DFT results

initially bare Ir(100), after adsorbing 13.6 I per nm², reaction 1/2 I2(g) → I(surface), 1.18 nm² cell / RPBE//r2SCAN+rVV10 (remark: r2SCAN+rVV10 missed its lab check; a rebuilt layer, which a real surface needn't reach) / mean ΔE_rxn from zero up to this coverage -0.49 eV / ΔEr averaged over the coverage interval starting at 10.2 nm⁻² and ending at this coverage 0.32 eV